Calculated properties

compound, space group, method, remark, energy per atom referenced to the F-43m atomic arrangement [meV per atom]
ZrIrAs, P4/nmm, RPA@r²SCAN, -, 471.5
MgZnC, P4222, r²SCAN0, doubtful: it includes the strain energy of another functional's geometry, 77.62
Ca-La-Au-Ga compound CaLaAuGa, P42/mmc, PET-OMat-S (machine-learned potential), -, 34.91
Ta-Ru-Co-Ga compound TaRuCoGa, P-42m, HSE06 hybrid DFT, doubtful: it includes the strain energy of another functional's geometry, -20.54
Mg-La-Y-Al compound MgLaYAl, P4/nmm, HSE03, doubtful: it includes the strain energy of another functional's geometry, 21.66
Mg-Sc-Cu-Zn compound MgScCuZn, P-43m, DFT-LDA, doubtful: it includes the strain energy of another functional's geometry, 59.06
Li-Nb-Ir-Al compound LiNbIrAl, P4/nmm, HISS, doubtful: it includes the strain energy of another functional's geometry, 233.8
Ti-Co-Ni-Al compound TiCoNiAl, P4222, HSE06 hybrid DFT, doubtful: it includes the strain energy of another functional's geometry, 353.3